Calculated properties

r2SCAN+rVV10 gives the neutral V$_{\mathrm{Cl}}$ defect in 3R-ZrCl$_2$ a change in net spin moment caused by a single vacancy of 1 μ_B.

r²SCAN predicts that Zr$_2$MnAl$_3$ (space group R$\bar{3}$m, rhombohedral) has a bulk modulus B$_0$ of 113 GPa.